| Compound | Symmetry | Functional | Result |
|---|---|---|---|
| LiNb2In2 | I4/mmm | GGA-PBEsol | formation energy -0.12 eV/atom |
| orthorhombic CaGeN2 | No. 19 | LDA | density 4.69 g/cm³ |